## N diffusion along the (10-12)[1-210] symmetric tilt grain boundary in hcp Ru
r2SCAN meta-GGA results
remark: this method missed its lab check
diffusion barrier of interstitial N along [12̄10]: 0.76 eV
diffusion barrier of interstitial N along [101̄1̄]: 1.96 eV